Formula & Symmetry & Case & Method & Calculated widest gap near the Fermi level [eV] & Calculated gap between filled and empty levels [eV] \\
\hline
Ag$_2$In$_2$S$_3$Se & C2, #5 & gallium replacing indium, site fraction 1/12 & HSE06 hybrid DFT & 1.416 & 1.416 \\
MnBiNbO$_5$ & P1, #1 & - & GGA-PBEsol & 1.421 & 1.421 \\